First-principles data

At the r²SCAN level, ScFe4Ga8 [I4/mmm] shows a magnetization M of 0.63 μB per atom.
According to r²SCAN, trigonal Sc2Ti2B5C [P-3m1, #164] has a magnetization M of 0.00 μB per atom.
In the lab, Cs3MnCl5 (I4/mcm) shows a density of 3.3 g/cm³ (Cs3CoCl5 type, X-ray density). According to GGA-PBE, tetragonal Cs3MnCl5 [I4/mcm, #140] has a calculated density of 3.13 g/cc, a ΔE vs. competing phases of -1 meV/atom and a cohesive energy of 3.24 eV per atom.
According to r²SCAN, orthorhombic Th3NiRh2 [Cmcm, #63] has a ΔH_f of -0.79 eV per atom.
At the HSEsol level, trigonal KAu3Te2 [P-3m1, #164] shows a ΔH_f of -0.36 eV per atom.
At the r²SCAN level, orthorhombic NpCoB4 [Cmmm, #65] shows a V/N of 9.5 A^3/atom.
At the HSE level, Ca2Hf3Ta2O13 [P-1] shows a theoretical minimum direct band gap of 5.11 eV.
According to HSE, rhombohedral CsCrS2 [R-3m, #166] has a theoretical minimum direct band gap of 2.57 eV.